rhombohedral BiAlO3 (R3c), Er substituting for Bi, 1 in 8 by DFT-PBEsol => total magnetization of the cell 3 μ_B, maximum atom-resolved spin moment 2.841 μ_B